Simulation summary

Formula; Space group; System; Method; Remark; Result
tetragonal rutile SnO2; -; Co-for-Sn substitution, charge -1, spin 2, about D2h symmetry, nucleus: Sn with 6 O at 2.03 to 2.09 Å, 3.68 Å from the atom with the most spin, mean of 4 alike; DD-PBE0 on HSE06 geometries; -; Voronoi spin population of the atom 0.002 electrons
monoclinic HfO2; -; Ca-for-Hf substitution paired with a Li interstitial, charge 0, spin 1/2, about C1 symmetry, nucleus: Hf with 7 O at 2.05 to 2.24 Å, 2.12 Å from the atom with the most spin; DD-PBE0 on HSE06 geometries; this charge is never the stable one; Voronoi spin population of the atom -0.006 electrons
zinc-blende GaAs; F-43m, No. 216; Ga-on-As antisite paired with a S-for-As substitution, charge 0, spin 1/2, about C1 symmetry, nucleus: Ga with 1 Ga at 2.38 Å, 2 As at 2.47 to 2.49 Å and 1 S at 2.52 Å, 2.38 Å from the atom with the most spin; r²SCAN on HSE06 geometries; sensitive to the k-mesh; Voronoi spin population of the atom 0.014 electrons
Si2N2O; Cmc21; Al on Si's site next to Al on Si's site, charge 0, spin 1, about C1 symmetry, nucleus: Si with 1 O at 1.61 Å and 3 N at 1.70 to 1.76 Å, 4.35 Å from the atom with the most spin; HSE06; -; "Voronoi spin population of the atom -0.004 electrons; local s-channel spin population (PAW-sphere projection) -0.003 electrons; N_p↑ − N_p↓ in the atom's PAW sphere -0.008 electrons; atomic d spin population ρ_d (PAW sphere) 0.001 electrons"
α-Al2O3; R-3c; Hf on Al's site next to a vacancy of Al, charge +1, spin 3/2, about C1 symmetry, nucleus: Hf with 6 O at 1.92 to 2.25 Å, part of the defect, 4.34 Å from the atom with the most spin; HSE06; the ground state is unsure; Voronoi spin population of the atom -0.001 electrons
zinc-blende SiGe; F-43m; Hg on Si's site, an ordered alloy, charge 0, spin 1, about C3v symmetry, nucleus: Hg with 4 Ge at 2.49 to 2.59 Å, part of the defect, 2.59 Å from the atom with the most spin; DD-PBE0 on HSE06 geometries; the ground state is unsure; Voronoi spin population of the atom 0.203 electrons
cubic InP; F-43m, No. 216; In-on-P antisite, charge -1, spin 1/2, about Cs symmetry, nucleus: P with 4 In at 2.54 to 2.57 Å, 4.32 Å from the atom with the most spin; DD-PBE0 on HSE06 geometries; -; Voronoi spin population of the atom 0.039 electrons
3C-SiC; F-43m; B on C's site next to B on C's site, 3C polytype, charge +1, spin 1/2, about Cs symmetry, nucleus: Si with 2 C at 1.83 to 1.84 Å and 2 B at 1.98 Å, 1.98 Å from the atom with the most spin; r²SCAN on HSE06 geometries; probably depends on the cell's size; Voronoi spin population of the atom 0.001 electrons